Simulation summary

calcite-type InBO₃ [R3̄c]
functional: NEVPT2
Cr³⁺ ⁴T2 band energy: 1.856 eV
energy of the ⁴T1(F) ligand-field band of trivalent chromium: 2.84 eV

In₂TiO₅ [Pnma]
functional: NEVPT2
Cr³⁺ ⁴T2 band energy: 1.823 eV
energy of the ⁴T1(F) ligand-field band of trivalent chromium: 2.85 eV

wolframite-type ScTaO4 [P2/c]
functional: NEVPT2
Cr³⁺ ⁴T2 band energy: 1.768 eV
energy of the ⁴T1(F) ligand-field band of trivalent chromium: 2.78 eV

Bi₃In₅O₁₂ [Ia3̄d]
functional: NEVPT2
Cr³⁺ ⁴T2 band energy: 2.108 eV
energy of the ⁴T1(F) ligand-field band of trivalent chromium: 3.13 eV